The initial uptake of RuO4 after the inhibitor butanethiol (100 Pa; a layer with a one-molecule gap in each cell wherever it stays) on bare (100) face of TiN vs. amorphous SiO2 with 4.1 OH per nm² (precursor supplied at 10 Pa) was studied in transition-state theory on optB88-vdW//r²SCAN+rVV10 (no better than guessing on published processes) (remark: r2SCAN+rVV10 missed its lab check on sticking probabilities; first steps on ideal surfaces, not a film's selectivity; one patch of a glass that a learned potential made; the limits are for a further step that takes 1 s or no time; the slab has a lower form; this approach missed its lab check on selectivity; uptake on TiN(100) is rough), where its lower bound on log₁₀(r_TiN(100)/r_SiO2) at 150 °C equals 9.3, its lower bound on log₁₀(r_TiN(100)/r_SiO2) at 250 °C equals 7.7, its lower bound on log₁₀(r_TiN(100)/r_SiO2) at 350 °C equals 6.6, its upper bound on log10(r_TiN(100)/r_SiO2) at 150 °C equals 21.4, its upper bound on log10(r_TiN(100)/r_SiO2) at 250 °C equals 19.8 and its upper bound on log10(r_TiN(100)/r_SiO2) at 350 °C equals 18.6.